Simulation summary

Cd$_{4}$BeSSe$_{4}$ (#44) was studied in r2SCAN, where its E$_{f}$ equals -0.8 eV per atom.

Within r2SCAN, H$_{2}$HgF$_{4}$ (#12) (remark: doubtful: it includes the strain energy of another functional's geometry) is found to have an E$_{f}$ of -1.6 eV per atom.

Ag$_{4}$KCsRb$_{2}$S$_{4}$ (#12) was studied in PET-OMat-S (machine-learned potential), where its E$_{f}$ equals -0.7 eV per atom.

Within PET-MAD-S 1.6 (machine-learned potential), Rh$_{6}$Zr$_{2}$B (#225) is found to have an E$_{f}$ of -0.9 eV per atom.